DFT results

[GGA-PBEsol] ScAlO3 (space group Cm): calculated density = 3.831 g/cm3, mean nearest-neighbour distance = 1.877 angstrom, length of lattice vector a = 11.76 angstrom, b lattice parameter = 3.087 angstrom, length of lattice vector c = 5.747 angstrom, conventional unit cell angle β = 94.62 degrees [expt.: ScAlO3 (perovskite, Pnma): density = 4.28 g/cm³]